{"compound": "gaseous W(CO)4(PMe3)⁻", "system": "doublet, anion of: tetracarbonyl(trimethylphosphine)tungsten", "method": "ωB97X-D3(BJ)", "highest Hirshfeld spin population on one carbonyl ligand": 0.27, "Hirshfeld spin population on the trimethylphosphine ligand": 0.08}